First-principles data

Crystal	Space group	Case	Functional	Remark	Result
CF3CO(ads) → CF3(ads) + CO(ads) on N-covered Rh(111), initial N coverage 4.0 atoms nm⁻²	-	1.01 nm² surface supercell	harmonic transition-state theory on RPBE//rev-vdW-DF2	-	log10 k_fwd (s⁻¹) at 200 °C -1.7; log10 k_fwd (s⁻¹) at 300 °C 1.0; log10 k_fwd (s⁻¹) at 400 °C 2.9; log10 of the reverse reaction rate per site in s⁻¹ at unit coverages and 300 °C -8.4
free-standing (111) slab of polar orthorhombic (Pca21) HfO2 with 4 cation layers	-	c as the polar axis, unpassivated	r2SCAN+rVV10	not checked against measurements	parent-crystal ΔE vs. bulk monoclinic (P21/c) 44.8 meV per cation; vacuum level on the side the polarization points toward minus that on the opposite side -1.76 eV
bare Si(100), with buckled dimers (p(2×2))	-	etch step F2(g) → 2 F (each on 1 Si) (F2 breaking its F-F bond), 1.18 nm² cell	r2SCAN+rVV10	not checked against measurements	ΔE_rxn from isolated reactants to product -9.66 eV
OH-terminated amorphous SiO2 (4.1 OH nm⁻²)	-	MoO2Cl2 adsorbed on a full inhibitor layer of benzotriazole (bound by benzotriazole + OH* → C6H4N3* + H2O; 2.1 per nm²), A = 1.45 nm², P = 10 Pa	transition-state theory on optB88-vdW//r2SCAN+rVV10	not checked against measurements; one patch of a glass that a learned potential made; the slab has a lower form; with estimated vibrations	log10 of the equilibrium fractional coverage by the intact molecule at 400 °C, ignoring reactions -4.6
Nb5Sb4	I4/m	r2SCAN-relaxed structure	HSE06 + Boltzmann transport with a constant mean free path	the same calculation in r2SCAN missed its lab check	ordinary Hall coefficient for B ∥ a and ωcτ ≪ 1 at 295 K (RH < 0 for electrons) -1.52 ×10⁻¹⁰ m³/C; low-field ordinary Hall coeff. (295 K, B ∥ c, n-type negative) -15.8 ×10⁻¹⁰ m³/C; ordinary RH at 295 K (low-field limit, directional average, negative if electron-like) -6.30 ×10⁻¹⁰ m³/C
gaseous Sn(dmamp)	-	name: (1-dimethylamino-2-methyl-2-propoxo)tin	ωB97M-V without VV10//ωB97X-D3(BJ)	-	net dipole moment 4.57 D
bare CoSi2(111), ending in a Si-Co-Si trilayer	-	surface Si atom (bonded to 3 Co, and to N of the adsorbate; 0.2 Å above the adsorbate-free surface's top heavy atom) beside intact adsorbed Ta(NMe2)5, coverage 0.91 per nm²	RPBE ΔSCF on r2SCAN+rVV10 geometries	its lab check passed, but had no case like this; at best metastable, as a reacted form is lower	Si 2p3/2 XPS peak position on a Fermi-referenced binding-energy scale calibrated with one measured line 99.41 eV; silicon 2p3/2 core-electron binding energy shift (ΔCEBE) from the same level in the substrate -0.08 eV
B diffusion into the Si-terminated TaSi2(10-12) surface	-	B at 1.0 at./nm², from its strongest binding site on the surface to its strongest within 2.15 Å below it	r2SCAN+rVV10 + harmonic transition-state theory on rescaled rev-vdW-DF2 geometries and vibrations	not checked against measurements	log₁₀ k (T = 200 °C, k in s⁻¹) -1.3; log₁₀ k (T = 300 °C, k in s⁻¹) 1.2; log₁₀ k (T = 400 °C, k in s⁻¹) 3.0
aqueous conversion of [MoO2(C6H5O2)2] (distorted octahedral, singlet, ligand bound by 2 phenolic O and 2 phenolic OH, protonated at coordinated phenolic O ×2) to [MoO2(C6H5O2)(C6H6O2)(OH)] (octahedral, singlet, ligand bound by 1 phenolic O and 2 phenolic OH, protonated at coordinated phenolic O ×2 and phenolic O)	-	balanced by liquid water; ligand, in any protonation state: catecholate	ωB97M-V/SMD//B3LYP-D4 with no outer waters	not checked against measurements	ΔG° at 25 °C 13.0 kJ mol⁻¹
ZnInGaO4	R3m	Fe on Ga's site, ordered model, charge +1, 4 unpaired electrons, no free-carrier scattering, 1e20 defects/cm³, averaged over directions	r2SCAN + T-matrix and Boltzmann transport	this method missed its lab check on dopants that give free carriers; the defect's scattering is probably a little low; leaves out scattering by the defect's spin or reorientation; the change in the bonds probably reaches beyond the atoms calculated; the real, disordered material conducts heat much less well	lattice thermal conductivity at 300 K with defect scattering from force-constant changes only 23.8 W m-1 K-1
amorphous Ga-Zn oxide (Ga:Zn = 5:1)	-	Ga atom (bonded to 4 O; 2.62 Å from the defect) at interstitial H (charge -1; as a hydroxyl; nearest metals Ga at 2.4 Å, Ga at 2.6 Å, Ga at 2.6 Å, Ga at 2.8 Å and Zn at 2.8 Å)	r2SCAN	such values missed their lab check; a learned potential made the glass; it may ionize in a larger cell; metals trap two of the electrons, and in HSE06 such forms are almost never as stable as charge +1; includes a lasting rearrangement of the glass	⁷¹Ga C_Q 17.5 MHz; ηQ 0.23
H2O(ad) + O(ad) → 2 OH(ad) on (10-11)-oriented Ru	-	-	optB88-vdW//rev-vdW-DF2	the same calculation in rev-vdW-DF2 missed its lab check	energy barrier measured from the isolated adsorbed reactants 0.35 eV